DFT results

Task: estimate the r²SCAN result for orthorhombic CaRh2Al3 (space group Cmcm).
Answer: bulk elastic modulus 98 GPa

Q: What does r²SCAN give for tetragonal Zn2InGa2 (space group I4/mmm)?
A: The bulk elastic modulus is 60 GPa.

Task: estimate the r²SCAN result for cubic MnAl10 (space group Fd-3m).
Answer: bulk elastic modulus 84 GPa

Task: estimate the r²SCAN result for monoclinic KInGe2O6 (space group C2/c).
Answer: bulk elastic modulus 96 GPa